DFT results

| Formula | Symmetry | Theory | Average volume per atom [Å3/atom] |
|---|---|---|---|
| orthorhombic Pd2SnP | Pnma | r2SCAN | 17.8 |